With HSE06 hybrid DFT, we obtain for C14H28MnN2O12S2 [P-1] a calculated E_gap of 5.00 eV.
Calculations on Cs4 Na1 O12 U3 [Im-3m, No. 229] with HSE06 hybrid DFT yield a calculated E_gap of 0.00 eV.